Within r²SCAN+rVV10, the reaction Mo(CO)3(cht·H)* + H2 → MoH(CO)3(cht·H)* + H* (with that H on an atom that held the fragment) on amorphous SiO2 with 4.1 OH per nm², carrying the product of O-H* + Mo(cht)(CO)3 → O-Mo(CO)3(cht·H)* (1.45 nm² cell) (remark: a product has no bond to the surface, and might desorb; one patch of a glass that a learned potential made; other bonds change too; the reference surface relaxed to a lower form; the slab has a lower form) is found to have a length of the new H-O bond in the product of 0.98 angstrom and a length of the new Mo-H bond in the product of 1.72 angstrom.